Simulation summary

Formula	Space group	Case	Method	Remark	Formation energy [eV per atom]
WSSe	Pmma	-	rev-vdW-DF2	doubtful: it includes the strain energy of another functional's geometry	-0.77
PdNi2Au3Sn6	P-3m1, #164	-	PET-OMat-S (machine-learned potential)	-	-0.27
Zr2Ti3C4N	Immm	-	PBEsol	-	-1.09
Sn5Ge7	Cm, #8	-	r2SCAN+D3(BJ)-ATM	-	0.06
Mg3Si2	P43212, #96	-	PBEsol	-	-0.05
Cs8AgAuBr6	Immm	-	MS-B86bl	doubtful: it includes the strain energy of another functional's geometry	-1.39
AuCu3Al2	I41/amd, #141	-	r2SCAN+rVV10	-	-0.24
CaSn4O9	C2	-	PBEsol	-	-1.82
NaCu4Se2S2	P3m1	-	r2SCAN	-	-0.43
BaCaAg2TeSF2	Imm2, #44	-	SevenNet-l3i5 (machine-learned potential)	-	-1.95
Ag2Sn3Se8	C2/m, #12	-	LDA	doubtful: it includes the strain energy of another functional's geometry	-0.16
Ta4Pt5Zn	P4/mmm, #123	-	PBEsol	-	-0.66
Ac2SiBr2	P-3m1, #164	ultrathin sheet, 1 ML	rev-vdW-DF2	doubtful: it includes the strain energy of another functional's geometry	-1.50
CuGePS	R3m, #160	-	PBEsol	-	-0.26
RaMnSbF	P4/nmm, #129	-	SOGGA	not the ground state; doubtful: it includes the strain energy of another functional's geometry	-1.51
Mo2S2SeTe	Pm, #6	ultrathin sheet, 1 ML	HSE06+D3(BJ)	doubtful: it includes the strain energy of another functional's geometry	-0.62